First-principles data

the Boltzmann equation for a metal (r2SCAN, scaled by Ziman's formula, with PBEsol's spin-orbit correction) gives Sn$_5$Se$_6$ (#12) a phonon contribution to the resistivity at 77 K from Ziman's formula with the r2SCAN functional and any spin-orbit coupling (SOC) correction of 32.78 micro-ohm cm. the Boltzmann equation for a metal (r2SCAN, scaled by Ziman's formula, with PBEsol's spin-orbit correction) predicts that ZrHf$_4$C$_4$ (#87) has a phonon contribution to the resistivity at 77 K from Ziman's formula with the r2SCAN functional and any spin-orbit coupling (SOC) correction of 2.19 micro-ohm cm. the Boltzmann equation for a metal (r2SCAN, scaled by Ziman's formula, with PBEsol's spin-orbit correction) predicts that CuTi$_5$Sb$_3$ (#193) has a phonon contribution to the resistivity at 77 K from Ziman's formula with the r2SCAN functional and any spin-orbit coupling (SOC) correction of 7.05 micro-ohm cm. the Boltzmann equation for a metal (r2SCAN, scaled by Ziman's formula, with PBEsol's spin-orbit correction) predicts that rock-salt HfC (Fm-3m) has a phonon contribution to the resistivity at 77 K from Ziman's formula with the r2SCAN functional and any spin-orbit coupling (SOC) correction of 1.09 micro-ohm cm. the Boltzmann equation for a metal (r2SCAN, scaled by Ziman's formula, with PBEsol's spin-orbit correction) predicts that Sc$_4$SbS$_2$ (#12) (spin-orbit: if heavy) has a phonon contribution to the resistivity at 77 K from Ziman's formula with the r2SCAN functional and any spin-orbit coupling (SOC) correction of 8.51 micro-ohm cm. the Boltzmann equation for a metal (r2SCAN, scaled by Ziman's formula, with PBEsol's spin-orbit correction) predicts that N$_3$Sc$_4$Tl (#194) has a phonon contribution to the resistivity at 77 K from Ziman's formula with the r2SCAN functional and any spin-orbit coupling (SOC) correction of 1.68 micro-ohm cm. the Boltzmann equation for a metal (r2SCAN, scaled by Ziman's formula, with PBEsol's spin-orbit correction) predicts that PtBaSb (#187) has a phonon contribution to the resistivity at 77 K from Ziman's formula with the r2SCAN functional and any spin-orbit coupling (SOC) correction of 9.84 micro-ohm cm. the Boltzmann equation for a metal (r2SCAN, scaled by Ziman's formula, with PBEsol's spin-orbit correction) gives TiWB2 (Amm2) a phonon contribution to the resistivity at 77 K from Ziman's formula with the r2SCAN functional and any spin-orbit coupling (SOC) correction of 0.99 micro-ohm cm.